Simulation summary

1. CdGeBr4 [C2/m]: rev-vdW-DF2 effective mass of electrons 0.44 m_0
2. Ba2SeTe (11-20) surface [R-3m], 14.3-Å-thick slab: HSE06 calculated smallest direct gap 2.399 eV
3. Zr3Co4Ge4 [Immm]: PBEsol bulk modulus 181 GPa
4. copper aluminate [Fd-3m], neutral antisite copper on the aluminum sublattice, 28-atom cell, μ_i = μ_i(pure element): PBEsol (remark: doubtful) E_f 6.33 eV